{"compound": "K2NaSbS4", "space_group": "I-42m", "method": "r2SCAN+rVV10", "V/N [A^3/atom]": 26.0}